r2SCAN+rVV10 run on CaAgSb (Pnma) finished: theoretical density = 6.08 g/cm3, energy relative to the most stable decomposition products = 8 meV atom⁻¹, atomisation energy per atom = 3.52 eV/atom
r2SCAN+rVV10 run on CsCu3O2 (P-3m1) finished: net magnetic moment μ = 0.00 μB/atom
HSE06 run on TiOsP2 (P21/m) finished: calculated Eg = 0.00 eV
r2SCAN run on RhMoF6 (Fm-3m) finished: formation energy from the elements = -2.16 eV/atom
r2SCAN run on Sc2Mn3Be (Pmma) finished: formation energy from the elements = -0.15 eV/atom
HSE06 run on LiSr4B3N6 (Im-3m) finished: calculated Eg^dir = 4.16 eV
r2SCAN+rVV10 run on NiPtTaTe2 (Pnma) finished: atomic volume = 21.0 Å³/atom
r2SCAN+rVV10 run on AcCuCl4 (P4/nbm) finished: formation energy from the elements = -2.12 eV/atom